[r²SCAN+rVV10//rev-vdW-DF2] the reaction Rh(MeCp)(chd)* → Rh(cyclo[C(CH2)CHCHCHCH])(chd)* + H* on Rh(211) precovered with 7.9 O per nm², 1.78 nm² cell, chd: 1,3-cyclohexadiene (remark: the same calculation in rev-vdW-DF2 missed its lab check on clean surfaces' barriers; the layer rearranges into a higher form than its reference, and a lower one may exist; the slab's lower magnetic state isn't used): energy of the activated complex relative to the reactant in the gas phase = -1.18 eV
[r²SCAN+rVV10//rev-vdW-DF2] CH3OH* → CH2OH* + H* on acac-precovered Ir(111) (1.9 acac/nm²), 1.61 nm² cell, acac: acetylacetonate (remark: the same calculation in rev-vdW-DF2 missed its lab check on clean surfaces' barriers; any barrier to entering the layer is left out): energy of the activated complex relative to the reactant in the gas phase = -0.30 eV
[RPBE//rev-vdW-DF2] the reaction Ru(dmpd)2* → Ru(CH3C(CH2)CHC(CH2)CH2)(dmpd)* + H* on Ru(10-15) precovered with 5.9 NH per nm², 1.69 nm² cell, dmpd: 2,4-dimethylpentadienyl (remark: the layer rearranges into a higher form than its reference, and a lower one may exist; the search may have missed a lower arrangement of the layer): energy of the activated complex relative to the reactant in the gas phase = 2.41 eV, transition-state energy relative to that on the clean surface, both referenced to the gas phase = 3.07 eV
[optB88-vdW//rev-vdW-DF2] reaction Mo(CH2CHCH2)Cp(CO)2* → Mo(CH2CHCH)Cp(CO)2* + H* on Mo(110) precovered with 9.1 CO per nm², in-plane cell area 1.75 nm² (remark: the same calculation in rev-vdW-DF2 missed its lab check on clean surfaces' barriers; any barrier to entering the layer is left out): energy of the activated complex relative to the reactant in the gas phase = -2.22 eV